DFT results

Calculations on a neutral Na-on-Ba antisite (site 1 of 2) in NaBa3Ru2O9 in P-3m1 (30-atom cell, from the pure elements) with r2SCAN+SOC yield a formation energy of 4.29 eV.
With PET-MAD-S 1.6 (machine-learned potential), we obtain for a neutral Be_B center (site 3 of 3) in BeB₂C₂ in Pmmn (40-site supercell, all Δμ = 0 relative to the elemental phases) a formation energy of 2.62 eV.